Simulation summary

HfPdCuIn (space group No. 216) / PET-OMat-S (machine-learned potential) / bulk modulus K: 131 GPa